Computed values

Calculations on CsCaPdF6 (#74) with r2SCAN meta-GGA yield a nearest neighbours (Pd–F) of 1.96 Å, a nearest neighbours (Ca–F) of 2.20 Å and a nearest neighbours (Cs–F) of 2.97 Å.
Calculations on ZnGa11 (#191) with r2SCAN meta-GGA yield a nearest neighbours (Ga–Ga) of 2.72 Å and a nearest neighbours (Zn–Zn) of 2.79 Å.
Calculations on ScW2Tc3 (P4/mmm) with r2SCAN meta-GGA yield a nearest neighbours (W–Tc) of 2.64 Å and a nearest neighbours (Sc–Tc) of 2.84 Å.
With r2SCAN meta-GGA, we obtain for CeMnH5 (#63) a nearest neighbours (Mn–H) of 1.62 Å and a nearest neighbours (Ce–H) of 2.34 Å.
Calculations on K3LiRhO4 (#15) with r2SCAN meta-GGA yield a nearest neighbours (Li–O) of 1.90 Å, a nearest neighbours (Rh–O) of 1.90 Å and a nearest neighbours (K–O) of 2.66 Å.
Calculations on Ba8RhAu2Sb (#10) with r2SCAN meta-GGA yield a nearest neighbours (Ba–Rh) of 3.05 Å, a nearest neighbours (Ba–Au) of 3.29 Å and a nearest neighbours (Ba–Sb) of 3.38 Å.
With r2SCAN meta-GGA, we obtain for La2Au3ZnGe4 (#115) a nearest neighbours (Au–Ge) of 2.52 Å, a nearest neighbours (Zn–Ge) of 2.62 Å and a nearest neighbours (La–Ge) of 3.37 Å.
Calculations on KNiFeF6 (#149) with r2SCAN+U yield a nearest neighbours (Fe–F) of 1.95 Å, a nearest neighbours (Ni–F) of 2.01 Å and a nearest neighbours (K–F) of 2.66 Å.
With r2SCAN meta-GGA, we obtain for Mg6IrCu5 (Cmmm) a nearest neighbours (Mg–Cu) of 2.66 Å and a nearest neighbours (Mg–Ir) of 2.68 Å.
With r2SCAN meta-GGA, we obtain for NaCdZr2F11 (#12) a nearest neighbours (Zr–F) of 1.96 Å, a nearest neighbours (Cd–F) of 2.21 Å and a nearest neighbours (Na–F) of 2.23 Å.
With r2SCAN meta-GGA, we obtain for In4Ga5 (#139) a nearest neighbours (Ga–Ga) of 2.82 Å and a nearest neighbours (In–Ga) of 2.90 Å.
With r2SCAN meta-GGA, we obtain for BiCrO4Cl (#12) a nearest neighbours (Cr–O) of 1.60 Å, a nearest neighbours (Bi–O) of 2.31 Å and a nearest neighbours (Bi–Cl) of 2.65 Å.
With r2SCAN meta-GGA, we obtain for YCoCuGe2 (#119) a nearest neighbours (Co–Ge) of 2.39 Å, a nearest neighbours (Cu–Ge) of 2.39 Å and a nearest neighbours (Y–Ge) of 3.10 Å.
With r2SCAN+rVV10, we obtain for Sr2CdUS5 (Cmc21) a nearest neighbours (Cd–S) of 2.43 Å, a nearest neighbours (U–S) of 2.65 Å and a nearest neighbours (Sr–S) of 2.98 Å.
With r2SCAN meta-GGA, we obtain for Pd5InGe (#123) a nearest neighbours (Pd–Ge) of 2.50 Å, a nearest neighbours (Pd–In) of 2.84 Å and a nearest neighbours (Pd–Pd) of 2.84 Å.
Calculations on La4PdAgAu2 (#166) with r2SCAN meta-GGA yield a nearest neighbours (La–Pd) of 3.12 Å, a nearest neighbours (La–Au) of 3.16 Å and a nearest neighbours (La–Ag) of 3.30 Å.